Calculated properties

We ran r²SCAN on orthorhombic PScZr (Pnma, No. 62) (remark: metallic, and in good metals electrons carry most of the heat) and found that its Pugh's ratio B/G is 1.80, its compressional wave velocity is 6.47 km/s, its transverse sound velocity is 3.66 km/s, its mean sound speed is 4.07 km/s, its Debye temperature θD is 460 K and its minimum lattice thermal conductivity κ_min is 1.1 W m-1 K-1.